| crystal | symmetry | case | method | mean surface energy [J/m²] | mean tensile surface stress averaged over directions [N/m] |
|---|---|---|---|---|---|
| FeIr$_4$ | I4/m, No. 87 | (101) face, Fe termination above Ir and, on the other side, Ir termination above Ir, Ir and Ir | r²SCAN | 2.87 | 1.6 |
| Rh$_3$Ti$_4$V | I4/mmm, No. 139 | (001) face, 2 Ti termination above VRh and, on the other side, 2 Rh termination above 2 Ti | r²SCAN | 2.47 | 0.7 |